Computed values

Task: estimate the r²SCAN result for hexagonal close-packed rhenium (0001) (11.1 Å film).
Answer: density of states within about 0.2 eV of the Fermi level 0.762 states/eV per atom

Q: What does PET-MAD-S 1.6 (machine-learned potential) give for MgCd2HgSe4 (010) in Cm (10.7 Å film)?
A: The surface energy is 0.37 J/m2.

Q: What does LDA give for WMoS2Te2 in P-6m2 (remark: doubtful: it includes the strain energy of another functional's geometry)?
A: The formation energy is -0.48 eV/atom.

Task: estimate the LDA result for the (110) surface of Al3PN2 in Cmc21 (15.1 Å film).
Answer: ionization potential 5.89 eV

Task: estimate the vdW-DF-cx result for the (11-20) surface of ferroelectric LiNbO3 in R3c (7.7 Å film) (remark: doubtful: it includes the strain energy of another functional's geometry).
Answer: surface energy 1.42 J/m2

Q: What does PBEsol+D3 give for the (110) facet of SnP (tin monophosphide) in I4mm (10.8 Å film) (remark: doubtful: it includes the strain energy of another functional's geometry)?
A: The surface energy is 0.85 J/m2.

Task: estimate the GGA-PBE result for Se_Br in LiCrPBr in P3m1 (1 in 9).
Answer: net spin moment of the cell 26 μB and largest spin moment on one atom 3.390 μB

Q: What does GGA-PBE give for CoNiSi2 (010) in Pmc2_1 (17.5 Å film)?
A: The density of states within about 0.2 eV of the Fermi level is 0.431 states/eV per atom.

Task: estimate the PBE+D3 result for an isolated sheet of beta-indium monoselenide in P6_3/mmc (2 layers).
Answer: ionization potential 5.65 eV

Task: estimate the GGA-PBE result for Ga3PAs2 in Imm2.
Answer: calculated smallest direct gap 0.472 eV

Q: What does GGA-PBEsol give for Ge_Sn in Cu2ZnSnS4 (CZTS) in I-4 (1 in 4) (remark: doubtful: it includes the strain energy of another functional's geometry)?
A: The substitution energy is -0.09 eV.

Q: What does LDA give for V_Sb⁰ in BaCa2Sb2 in P-3m1 (30-atom cell)?
A: The mean outward shift of the defect site's first shell of neighbours is 0.022 Å and the largest shift of a host atom is 0.129 Å.

Task: estimate the AM05 result for hexagonal chromium disilicide.
Answer: calculated band gap 0.32 eV
When it is measured, the band gap is 0.35 eV (C40, single crystal).

Q: What does LDA give for a neutral V-on-W antisite (site 2 of 2) in VW2NbS8 in Pmm2 (24-atom cell, from the pure elements) (remark: doubtful: it includes the strain energy of another functional's geometry)?
A: The formation energy is 0.01 eV.

Q: What does rev-vdW-DF2 give for an isolated sheet of Sn2Ge2Se3S (remark: doubtful)?
A: The ionization potential is 4.86 eV.

Q: What does LDA give for Heusler VMn2Al (remark: doubtful)?
A: The density of states within about 0.2 eV of the Fermi level is 0.801 states/eV per atom, the mean Fermi velocity is 2.252 10⁵ m/s, the spin polarisation near the Fermi level is -71.33 % and the largest spin moment on one atom is 1.171 μB.
In experiments on it, the ordered moment is 1.5 μB (L21, for Mn, 298 K, neutron powder diffraction).

Q: What does LDA give for the (111) surface of antifluorite Mg2Sn in Fm-3m (3.9 Å film)?
A: The ionization potential is 3.92 eV.

Task: estimate the HSE result for ScLaBiFeO6 in R3 (remark: not the ground state; doubtful: it includes the strain energy of another functional's geometry).
Answer: energy of mixing from ScBi2FeO6 and ScLa2FeO6 in the R3 structure -57.51 meV/atom

Q: What does r2SCAN+SOC give for WMo2ReSe8 in Imm2?
A: The density of states within about 0.4 eV of the Fermi level is 0.210 states/eV per atom.

Task: estimate the GGA-PBEsol result for Tl2VCS (11-20) in P-6m2 (6.9 Å film).
Answer: mean distance to the nearest neighbour 2.358 Å, distance between the film's outermost nuclei 6.548 Å and shortest distance between two atoms 1.779 Å

Task: estimate the r²SCAN result for Cd_Zn in hcp zinc (1 in 36).
Answer: lattice constant a 2.718 Å, lattice constant c 4.470 Å and mean distance from the doped site to its 12 nearest neighbours 2.782 Å

Task: estimate the rVV10 result for In_Bi in BiSbTe3 in R3m (1 in 7).
Answer: lattice constant a 4.424 Å, lattice constant c 31.09 Å, mean distance from the doped site to its 6 nearest neighbours 3.115 Å and change in volume per atom -0.879 %

Task: estimate the HSE result for V_Cd⁰ in MgCdSSe in Pmm2 (32-atom cell).
Answer: calculated widest gap near the Fermi level 2.294 eV and calculated gap between filled and empty levels 2.294 eV

Task: estimate the GGA-PBEsol result for Si2CGe in P3m1.
Answer: volume 15.1 Å³/atom